Computed values

When Sr2Cu in #12 is calculated with PBEsol, the elastic Debye temperature θ_D is 167.2 K.
When K3NbO2Se2 in Fmm2 is calculated with r2SCAN, the elastic Debye temperature θ_D is 187.8 K.
We ran PBEsol on FrK2H3 in P-3m1 and found that its elastic Debye temperature θ_D is 189.0 K.
We ran PET-MAD-S 1.6 (machine-learned potential) on PbCdSn2S4 in C2/m and found that its elastic Debye temperature θ_D is 220.7 K.